LAK gives CaMgO4 [No. 148] (P-1 order with 50% unlike pairs) a m_e* of 1.19 mₑ. LMBJ predicts that α-rhombohedral boron (+2.4% biaxial strain in the (11-20) plane) (remark: doubtful) has a m_e* of 0.65 mₑ. When unstrained B (β-rhombohedral, R-3m) is measured, the electron mass is 4.5 m_e. rev-vdW-DF2 gives W2MoSe4Te2 [No. 156] a m_e* of 0.50 mₑ. r2SCAN gives ScAsO4 [P21/c] a m_e* of 0.53 mₑ. N12 predicts that PdTeO3 [No. 11] has a m_e* of 0.71 mₑ. HSE06 predicts that NaCrHfTe4 [No. 8] (remark: doubtful) has a m_e* of 0.45 mₑ. PBEsol gives SrAl2HfO6 [No. 155] a m_e* of 0.66 mₑ. LDA gives HgMnF6 [No. 12] a m_e* of 1.45 mₑ.